ωB97M-V//ωB97X-D3(BJ) gives gas-phase ligand exchange between ZrHF3 and SiH4 to form ZrH2F2 and SiH3F (remark: not checked against measurements; the saddle lies below the separated products) a ΔH‡(298 K) relative to separated reactants on the singlet surface of 94.5 kJ/mol. PW6B95-D3(BJ)//ωB97X-D3(BJ) gives the gas-phase conversion of ReF6 to Re(NH2NH)F5 via protonolysis by N2H4 with release of HF (remark: the same calculation in ωB97M-V missed its lab check on activation energies; strong spin-orbit coupling is left out) an enthalpy of activation at 298 K (doublet pathway, from separated reactants) of 2.7 kJ/mol. PBE0-D3(BJ)//ωB97X-D3(BJ) predicts that the gas-phase abstraction Al(CH3CH(CH3)O)(CH3)2 + CF3 → Al(CH3CH(CH3)O)(CH2)(CH3) + CHF3 (remark: the same calculation in ωB97M-V missed its lab check on activation energies) has an enthalpy of activation at 298 K (doublet pathway, from separated reactants) of 19.3 kJ/mol. PBE0-D3(BJ)//ωB97X-D3(BJ) gives the gas-phase abstraction Ta(CH3O)5 + H → Ta(CH3O)4(HCHO) + H2 (remark: the same calculation in ωB97M-V missed its lab check on activation energies) an enthalpy of activation at 298 K (doublet pathway, from separated reactants) of 6.8 kJ/mol.